Q: What does ωB97X-D3(BJ) give for gas-phase SiHCl3 activation by MoCl4 through oxidative addition to yield MoH(SiCl3)Cl4?
A: The q_Hirshfeld(Mo) in the first reactant is 0.61 e, the R_Si–H (reacting bond in reactant 2) is 1.47 Å, the second-reactant Mayer bond order for the Si–H bond that undergoes reaction is 0.94 and the charge on the silicon centre in the second reactant by Hirshfeld partitioning is 0.35 e.

Q: What does ωB97X-D3(BJ) give for the gas-phase addition MoO2Br2 + HBr → MoO(OH)Br3?
A: The q_Hirshfeld(Mo) in the first reactant is 0.83 e, the R_H–Br (reacting bond in reactant 2) is 1.42 Å and the second-reactant Mayer bond order for the H–Br bond that undergoes reaction is 0.99.

Task: estimate the ωB97X-D3(BJ) result for the gas-phase oxidative addition MoCl4 + Cl2 → MoCl6.
Answer: q_Hirshfeld(Mo) in the first reactant 0.61 e, chlorine-chlorine internuclear separation in the reacting bond of the second reactant 1.98 Å, Mayer bond order of the reacting Cl–Cl bond in the second reactant 1.10 and Hirshfeld atomic charge of Cl at the reaction center in reactant 2 0 e